First-principles data

r2SCAN+rVV10//rev-vdW-DF2 run on cleavage of cyclo[CH(SiI2)CHCHCHCH]* into C5H5* and SiI2* on the Si-terminated (021) facet of C49-phase TiSi2 (cell edges a < c < b) (remark: not checked against measurements; an adsorbate has partly split) finished: ΔE_rxn (species adsorbed separately) = -0.10 eV
optB88-vdW//rev-vdW-DF2 run on CNCO* → CN* + CO* on Ru(10-15) (remark: not checked against measurements) finished: ΔE_rxn (species adsorbed separately) = -1.55 eV
optB88-vdW//rev-vdW-DF2 run on elementary step Si2H6_ad → 2 SiH3_ad on Mo(110) with an O precoverage of 10.7 × 10¹⁴ atoms/cm², simulation cell of 1.12 nm² in the surface plane (remark: not checked against measurements; the layer rearranges into a higher form than its reference, and a lower one may exist; an adsorbate has partly split; an adsorbed state may be short-lived; it may split as it lands; the layer has a lower arrangement that the search missed) finished: ΔE_rxn (species adsorbed separately) = -1.20 eV
rev-vdW-DF2//r2SCAN+rVV10 run on amorphous SiO2 with 4.1 OH per nm², reaction O-H* + SiH2(NEt2)2 → O-SiH(NEt2)2* + H2 (SiH2(NEt2)2 = bis(diethylamino)silane), 1.45 nm² cell (remark: not checked against measurements; one patch of a glass that a learned potential made; the slab has a lower form) finished: final-state energy with products adsorbed, relative to reactants at infinite separation = -1.93 eV, reaction energy including product desorption, relative to the separated reactants = -1.87 eV, energy cost of desorbing the volatile by-product = 0.06 eV
r2SCAN+rVV10//rev-vdW-DF2 run on the reaction AlH3I* → AlH2I* + H* on Al-terminated Al3Ti(110) (remark: this method puts whole depositions too far uphill) finished: ΔE_rxn (species adsorbed separately) = -0.11 eV
RPBE//r2SCAN+rVV10 run on biaxially strained (+1.5%) clean Si(001)-(2×1), reaction N (adatom) + Si (top layer) → N (top layer) + Si (adatom) (an adatom's exchange into the top layer), 2.44 nm² slab cell (remark: not checked against measurements) finished: reaction energy ΔE = 0.55 eV
r2SCAN+rVV10//rev-vdW-DF2 run on reaction C2H6* → 2 CH3* on Ni-terminated δ-Ni2Si(100) (axes b < a < c) (remark: not checked against measurements) finished: ΔE_rxn (species adsorbed separately) = 0.07 eV
rev-vdW-DF2 run on SiH3I_ad → SiH2I_ad + H_ad on PtSi (011) (Si-terminated, axes b < a < c) (remark: not checked against measurements) finished: ΔE_rxn (species adsorbed separately) = -1.31 eV